bare W(110), N atom (bonded to 2 C and Hf) of intact adsorbed Hf(NEtMe)4, coverage 0.67 per nm² by r2SCAN ΔSCF on r2SCAN+rVV10 geometries (remark: not checked against measurements) -> initial-state part of the N 1s shift (relative to N bonded to 2 C and Hf in gaseous Hf(NEtMe)4, after adding the adsorbate-free surface's work function) 1.77 eV
gaseous GeCl(OEt), name: chloro(ethoxo)germanium by G0W0@ωB97X-D3(BJ)//ωB97X-D3(BJ) (remark: not checked against measurements) -> EB of occupied level 11 (numbered from the HOMO, degenerate levels grouped) 20.8 eV, EB of occupied level 12 (numbered from the HOMO, degenerate levels grouped) 24.3 eV, EB of occupied level 13 (numbered from the HOMO, degenerate levels grouped) 24.4 eV, EB of occupied level 14 (numbered from the HOMO, degenerate levels grouped) 30.8 eV
interstitial N near the interface of SiO2 on Si3N4, 1.2 Å into the amorphous SiO2 from interface 1, bonded to 1 N at charge +3, bonded to 3 Si at charge -3 by HSE (remark: one site in one model; the defect moves or rebonds away from this site; this method missed its lab check) -> 14N isotropic hyperfine interaction at the main spin-bearing atom, charge state 0 35.8 MHz
aluminum antimonide AlSb (F-43m), beryllium on the aluminum sublattice at the Sb-core 30° Shockley partial dislocation, Burgers vector 1/6⟨112⟩, line along ⟨110⟩, glide plane (111), core structure: glide set, with its core atoms paired along the line, one defect per 17.5 Å of line by r²SCAN (remark: this method missed its lab check in Si; includes the potential of a charged line, which depends on the cell) -> binding energy to the dislocation (positive = attractive) at a Fermi level 0.14 eV above the VBM 0.25 eV, binding energy to the dislocation (positive = attractive) at a Fermi level 0.78 eV above the VBM 0.25 eV
TiC (Fm-3m), Ge on Ti's site by r²SCAN (remark: not checked against measurements) -> Ge impurity formation energy, referenced to bulk Ge and bulk Ti 6.28 eV
monoclinic Ga₂O₃, tantalum on the gallium site, Ga sublattice position coordinated by 6 O atoms, mean separation 2.00 Å, total spin magnetization 0 μB (charge state +2), 1 μB (charge state +1) by HISS -> offset ΔQ of the potential energy curve minima for charge states +2 and +1 1.84 amu^½ Å, maximum atomic displacement between charge states +2 and +1 0.14 Å
amorphous phase of In-Ga-Zn-O with 5:1:6 cation stoichiometry, mean spectrum of 8 random O atoms, quenched sample no. 7, free of defects, convolved with a 1 eV broadening function, energies calibrated on the observed peak of ZnO by LAK with a full core hole on r2SCAN geometries (remark: not checked against measurements; a learned potential made the glass) -> O K-edge XAS peak cross-section (1st of 2 peaks) 0.95 Mb, peak absorption cross section at the oxygen K edge (2nd peak out of 2) 0.74 Mb
OH⁻-induced splitting of the Ge–N bond in the oxidized germanium nitride surface model GeF₃-NH₂ under aqueous conditions, 3 additional explicit water molecules, 1 M etchant, associative mechanism by ωB97M-V/SMD//B3LYP-D4 (remark: this method missed its lab check) -> electronic energy of the third intermediate (an adduct) with respect to the isolated reactants -224.0 kJ/mol, electronic energy of the fourth transition state (Ge–N bond breaking) with respect to the isolated reactants -167.9 kJ/mol, relative electronic energy of the product complex (separated reactants set to zero) -190.1 kJ/mol
amorphous In-Ga-O with In:Ga = 1:5, O atom (neighbours Ga at 1.88 Å (which has 4 O), Ga at 1.89 Å (4 O), Ga at 1.98 Å (4 O); 2.21 Å from the defect) at an O vacancy (charge +2; the missing O was bonded to 1 In and 2 Ga; nearest metals Ga at 2.1 Å, Ga at 2.4 Å, In at 2.5 Å, Ga at 3.6 Å and Ga at 3.6 Å), broadening = 1 eV, energy calibrated to expt. ZnO peak by LAK with a full core hole on r2SCAN geometries (remark: not checked against measurements; a learned potential made the glass; includes a lasting rearrangement of the glass) -> O K-edge XAS peak cross-section (1st of 2 peaks) 1.20 Mb, peak absorption cross section at the oxygen K edge (2nd peak out of 2) 0.85 Mb
reaction Rh(acac)(cod)(g) → Rh(s) + 11/2 C2H2(g) + 2 CO(g) + 4 H2(g), acac: acetylacetonate, cod: 1,5-cyclooctadiene by ωB97M(2) with measured sublimation enthalpies (remark: the same calculation in ωB97M-V missed its lab check) -> ΔH(298 K) of reaction 14.22 eV
the gas-phase abstraction Al(CH3CH(CH3)O)(CH3)2 + H → Al(CH3C(CH3)O)(CH3)2 + H2 by r2SCAN-D4//ωB97X-D3(BJ) (remark: the same calculation in ωB97M-V missed its lab check on activation energies) -> activation enthalpy at 298 K relative to the separated reactants on the doublet surface -14.1 kJ/mol
M-phase (P21/c) Hf₀.₅Zr₀.₅O₂ (001) film with 6 layers of metal ions and vacuum on both sides, Hf and Zr in alternate planes, 2×1 cell, bare, doped with 1 La for Hf and 1 F for O per 53 Å² cell, dopants in the outermost cation layer at the face with the lower vacuum level before doping by r2SCAN+rVV10 (remark: not checked against measurements) -> average effective coordination number of La 4.0, mean La bond distance 2.321 Å, ⟨q_Bader⟩ of La 2.18 e, mean count of cations coordinating F 2, mean F bond distance 2.370 Å, ⟨q_Bader⟩ of F -0.79 e
Ir(111) with 0.25 ML of O in fcc hollows, (2×2), band of the antisymmetric Ir-O stretch of O bonded to two Ir and Ru (one mode per cell) at the reacting site after the step RuCp2 → Ru(C5H5)* + C5H5*, 1.0 nm² surface cell by r2SCAN+rVV10 (remark: the product may have lower forms) -> average bond length for the stretching mode 2.101 Å, interatomic force constant along the bond axis, from the Cartesian Hessian 4.2 eV/Å²
amorphous phase of In-Ga-Zn-O with 4:1:1 cation stoichiometry, O atom (bonded to 3 In and 1 Zn; 2.67 Å from the defect) at an O vacancy (charge +2; the missing O was bonded to 4 In; nearest metals In at 2.2 Å, In at 2.5 Å, In at 2.5 Å, In at 2.6 Å and In at 3.1 Å) by r²SCAN (remark: such values missed their lab check; a learned potential made the glass) -> NQCC C_Q for ¹⁷O -2.16 MHz, quadrupole asymmetry parameter η 0.49
SiO₂/Si₀.₅Ge₀.₅(001) strained to Si, O atom (bonded to 2 Si at 1.60 to 1.70 Å with an angle of 132°; 3.4 Å from the defect's centre; 1.7 Å into the Si0.5Ge0.5 from the interface) at interstitial H (charge -1; 3.3 Å into the Si0.5Ge0.5 from the interface) in a stack by HSE (remark: one small model of the interface; the alloy is an ordered stand-in) -> ground-state IAO charge of O -0.95 e
Ba-doped polar orthorhombic ZrO₂ (Pca2₁) with Ba on 6.25% of cation sites and charge-compensating vacancies on 3.12% of O sites, (111) film with εxx = εyy = -2% in the film plane, one Zr₃₀Ba₂O₆₂ SQS supercell, homogeneous reversal via space group Pbcm, O atoms traversing the cation planes by r²SCAN (remark: the same calculation in r2SCAN+rVV10 missed its lab check; real films switch at far lower fields) -> homogeneous-switching coercive field from the path's steepest slope, forward 13.8 MV/cm, intrinsic Ec from the steepest slope of the path (backward) 15.9 MV/cm